With DFT-PBEsol, we obtain for β-InGaO₃ (biaxially strained by +1.6% in the (001) plane) a longest In bond length in the first coordination shell of 2.276 Å and a strain perpendicular to the (001) plane of -1.060 %.
With DFT-PBE, we obtain for InAlO₃ (space group Cc) (+3% [010] uniaxial strain) a longest In bond length in the first coordination shell of 2.185 Å and an average lateral strain of -1.025 %.
With DFT-PBE, we obtain for InGaAl2N4 (space group Pm) (+2% biaxial strain in the (001) plane) a longest In bond length in the first coordination shell of 2.190 Å and a strain perpendicular to the (001) plane of -1.273 %.
With DFT-PBE, we obtain for InGaNAs (space group Pm) (biaxially strained by +0.5% in the (001) plane) a longest In bond length in the first coordination shell of 2.501 Å and a strain perpendicular to the (001) plane of -0.284 %.